First-principles data

ordered Ta₀.₅Nb₀.₅MoIr₂Si₂ (Pm) was studied in RPBE (remark: doubtful: it includes the strain energy of another functional's geometry), where its mixing enthalpy with respect to Pmc21 TaMoIr₂Si₂ and Pmc21 NbMoIr₂Si₂ equals -0.449 meV per atom.